Calculated properties

(10-10)-oriented Li₂SrSiO₄ surface (P3₁21) by r²SCAN => ionization potential (IP) 4.49 eV